DFT results

K2AuO2 (I4/mmm) | r2SCAN | valence-band hole effective mass within the ab plane 4.0 m_e | c-axis hole effective mass 21 m_e
Tl3Mg2NiF9 (P-3m1) | r2SCAN+U | θ_CW -2.1 K
LaPt4CuGa2 (R-3m) | r2SCAN | N_5d(E_F) of La in states/(eV·La atom) 0.43 | N_4f(E_F) of La in states/(eV·La atom) 0.081 | N_5d(E_F) of Pt in states/(eV·Pt atom) 0.18 | N_3d(E_F) of Cu in states/(eV·Cu atom) 0.12 | N_4s(E_F) of Ga in states/(eV·Ga atom) 0.053 | N_4p(E_F) of Ga in states/(eV·Ga atom) 0.29
NaRhO(AsO4) (C2/c) | r2SCAN | volume per atom 12 A^3/atom